1. Hf1 N2 Ni1 in P4/mmm, No. 123: r²SCAN largest atomic moment 1.34 μB, magnetisation 0.00 T, size of the spin polarisation at Fermi level 0.0 %, lead of parallel spins over the best other order -276 meV per magnetic atom
2. ZnWN2 in P63/mmc: r²SCAN density 11.71 g/cm³, energy above competing phases 35 meV/atom, cohesive energy 5.17 eV/atom
3. Cs6Fe4O7Te2 in P-3m1: r2SCAN+rVV10 largest atomic moment 3.43 μB, magnetisation 0.00 T, lead of parallel spins over the best other order -468 meV per magnetic atom
4. PbThF6 in Pmc21: r2SCAN+rVV10 density 8.41 g/cm³, energy above competing phases 23 meV/atom, cohesive energy 5.63 eV/atom